First-principles data

Calculations on a two-dimensional (2D) nanosheet of copper tungsten sulfide (Cu2WS4) (+1% equibiaxial in-plane strain) with rev-vdW-DF2 yield an energy relative to the unstrained cell of 1.580 meV/atom and a mean in-plane stress, positive in tension of 0.588 N/m.
With MACE-MPA-0 (machine-learned potential), we obtain for GeSi2O6 (C222, No. 21) (+1.6% strain applied along the [100] axis) an energy relative to the unstrained cell of 1.493 meV/atom and a uniaxial stress, positive in tension of 2.035 GPa.
With PET-OMat-S (machine-learned potential), we obtain for Ni3Pt3Fe2 (P4mm, No. 99) (under biaxial strain of +2% in the (001) plane, other dimensions fixed) an energy relative to the unstrained cell of 13.14 meV/atom and a mean in-plane stress, positive in tension of 7.831 GPa.
With PET-MAD-S 1.6 (machine-learned potential), we obtain for B2AlP2As (P3m1) (+2.4% uniaxial strain along [0001], other dimensions held) an energy relative to the unstrained cell of 7.702 meV/atom and a uniaxial stress, positive in tension of 6.683 GPa.